DFT results

BLYP gives ZrSnS3 [Pnma] (remark: it relaxed far from the starting structure; the highest of several in any direction) a zone-center LO phonon frequency of 309 cm^-1.
revPBE+D3 gives RbClO3 [R3m] (remark: the highest of several in any direction) a zone-center LO phonon frequency of 968 cm^-1.
r2SCAN0 predicts that powellite (CaMoO4) (remark: the highest of several in any direction) has a zone-center LO phonon frequency of 962 cm^-1.
PBE+U predicts that sulvanite Cu3VS4 [P-43m] (remark: the highest of several) has a zone-center LO phonon frequency of 444 cm^-1.
revPBE predicts that beta-Nb3Br8 (remark: it relaxed far from the starting structure; the highest of several in any direction) has a zone-center LO phonon frequency of 289 cm^-1.
PBE+D3 gives rutile SnO2 [P42/mnm] (remark: the highest of several in any direction) a zone-center LO phonon frequency of 703 cm^-1.
DFT-PBEsol predicts that xenotime YPO4 [I41/amd] (remark: the highest of several in any direction) has a zone-center LO phonon frequency of 1159 cm^-1.
revPBE gives α-Sb2Te3 (remark: it relaxed far from the starting structure; the highest of several in any direction) a zone-center LO phonon frequency of 157 cm^-1.
BEEF-vdW gives NaCl-type YbS (remark: the same as its TO mode, since it is a metal in this method) a zone-center LO phonon frequency of 194 cm^-1. As measured, YbS (Fm-3m) has a zone-centre LO phonon of 272 cm⁻¹ (300 K).
r2SCAN0 gives Cs2AgBiBr6 [Fm-3m] (remark: the highest of several) a zone-center LO phonon frequency of 178 cm^-1.
r2SCAN0 gives alpha-KHF2 [I4/mcm] (remark: the highest of several in any direction) a zone-center LO phonon frequency of 1688 cm^-1.
r2SCAN+D4 predicts that rutile MnF2 (remark: the highest of several in any direction; with HSE06's ε∞) has a zone-center LO phonon frequency of 511 cm^-1.